formula & symmetry & theory & calculated band gap [eV] \\
\hline
Mo3WS8 & P-6m2 & rVV10 & 0.8 \\